DFT results

At the r2SCAN0 level, GdCuF6 (space group R-3m) (on the lattice of LaCuF6) shows a calculated band gap Eg of 4.4 eV.